With PET-OMAD-S (machine-learned potential), we obtain for HfNi4Sn in F-43m (-1% biaxial strain in the (001) plane) a volume of 13 Å³/atom.